DFT results

Formula & Space group & Functional & Remark & Result \\
\hline
monoclinic CuMo2O8Sb & C2/c & HSE06 + SOC & - & carrier concentration n = p in the undoped material at 900 K 1.6e+17 cm^-3 \\
orthorhombic AuRbTe & Pmma & r2SCAN + SOC & The undoped crystal's own electrons and holes change the coefficient by 10 μV/K or more up to 10¹⁸ per cm³ at 900 K, and the second set's often at heavier doping and lower temperature too. Those values hang on the gap, and on giving electrons and holes the same relaxation time. r2SCAN usually makes a gap too narrow. HSE06 gives these bands a gap of 1.40 eV & carrier concentration n = p in the undoped material at 600 K 1.7e+15 cm^-3; carrier concentration n = p in the undoped material at 900 K 1e+17 cm^-3 \\
hexagonal CuLuSn & P63mc & r2SCAN + SOC & The undoped crystal's own electrons and holes change the coefficient by 10 μV/K or more up to 10²¹ per cm³ at 300 K, up to 10²¹ at 600 K and up to 10²¹ at 900 K, and the second set's often at heavier doping and lower temperature too. Those values, of which some even have their sign reversed, hang on the overlap, and on giving electrons and holes the same relaxation time. r2SCAN can close a real gap. HSE06 gives these bands no gap & carrier concentration n = p in the undoped material at 300 K 6.2e+20 cm^-3; carrier concentration n = p in the undoped material at 600 K 6.4e+20 cm^-3; carrier concentration n = p in the undoped material at 900 K 6.9e+20 cm^-3 \\
monoclinic PSiZn & C2/m & HSE06 + SOC & - & carrier concentration n = p in the undoped material at 300 K 6.6e+15 cm^-3; carrier concentration n = p in the undoped material at 600 K 6.3e+17 cm^-3; carrier concentration n = p in the undoped material at 900 K 4e+18 cm^-3 \\
rhombohedral AlBiCdTe & R3m & HSE06 + SOC & - & carrier concentration n = p in the undoped material at 300 K 5.7e+16 cm^-3; carrier concentration n = p in the undoped material at 600 K 5e+17 cm^-3; carrier concentration n = p in the undoped material at 900 K 1.7e+18 cm^-3 \\
ZrCuSiP & P4/nmm & r2SCAN + SOC & The undoped crystal's own electrons and holes change the coefficient by 10 μV/K or more up to 10²¹ per cm³ at 300 K, up to 10²¹ at 600 K and up to 10²¹ at 900 K, and the second set's often at heavier doping and lower temperature too. Those values, of which some even have their sign reversed, hang on the overlap, and on giving electrons and holes the same relaxation time. r2SCAN can close a real gap. HSE06 gives these bands no gap & carrier concentration n = p in the undoped material at 300 K 6.7e+20 cm^-3; carrier concentration n = p in the undoped material at 600 K 7.2e+20 cm^-3; carrier concentration n = p in the undoped material at 900 K 8.1e+20 cm^-3 \\
hexagonal Se2W & P63mc & r2SCAN + SOC & The undoped crystal's own electrons and holes change the coefficient by 10 μV/K or more up to 10¹⁸ per cm³ at 900 K, and the second set's often at heavier doping and lower temperature too. Those values hang on the gap, and on giving electrons and holes the same relaxation time. r2SCAN usually makes a gap too narrow. HSE06 gives these bands a gap of 1.46 eV & carrier concentration n = p in the undoped material at 600 K 2.4e+15 cm^-3; carrier concentration n = p in the undoped material at 900 K 1.8e+17 cm^-3 \\
cubic AsAuSr2 & Fm-3m & HSE06 + SOC & - & carrier concentration n = p in the undoped material at 600 K 6.5e+16 cm^-3; carrier concentration n = p in the undoped material at 900 K 1.5e+18 cm^-3 \\
tetragonal Ge2Ir2Sr & I4/mmm & r2SCAN + SOC & The undoped crystal's own electrons and holes change the coefficient by 10 μV/K or more up to 10²¹ per cm³ at 300 K, up to 10²¹ at 600 K and up to 10²¹ at 900 K, and the second set's often at heavier doping and lower temperature too. Those values, of which some even have their sign reversed, hang on the overlap, and on giving electrons and holes the same relaxation time. HSE06 gives these bands no gap & carrier concentration n = p in the undoped material at 300 K 3.7e+21 cm^-3; carrier concentration n = p in the undoped material at 600 K 3.7e+21 cm^-3; carrier concentration n = p in the undoped material at 900 K 3.8e+21 cm^-3 \\
orthorhombic P2Zr & Pnma & r2SCAN + SOC & The undoped crystal's own electrons and holes change the coefficient by 10 μV/K or more up to 10²¹ per cm³ at 300 K, up to 10²¹ at 600 K and up to 10²¹ at 900 K, and the second set's often at heavier doping and lower temperature too. Those values, of which some even have their sign reversed, hang on the overlap, and on giving electrons and holes the same relaxation time. r2SCAN can close a real gap. HSE06 gives these bands no gap & carrier concentration n = p in the undoped material at 300 K 5.3e+20 cm^-3; carrier concentration n = p in the undoped material at 600 K 5.9e+20 cm^-3; carrier concentration n = p in the undoped material at 900 K 6.8e+20 cm^-3 \\
monoclinic Ag2HgS2SnTe2 & C2 & r2SCAN + SOC & The undoped crystal's own electrons and holes change the coefficient by 10 μV/K or more up to 10¹⁸ per cm³ at 300 K, up to 10¹⁹ at 600 K and up to 10²⁰ at 900 K, and the second set's often at heavier doping and lower temperature too. Those values, of which some even have their sign reversed, hang on the gap, and on giving electrons and holes the same relaxation time. r2SCAN usually makes a gap too narrow. HSE06 gives these bands a gap of 0.58 eV & carrier concentration n = p in the undoped material at 300 K 9.8e+16 cm^-3; carrier concentration n = p in the undoped material at 600 K 1.9e+18 cm^-3; carrier concentration n = p in the undoped material at 900 K 7.8e+18 cm^-3 \\
triclinic Ba8Bi4O17 & P1 & HSE06 + SOC & - & carrier concentration n = p in the undoped material at 900 K 4.1e+15 cm^-3 \\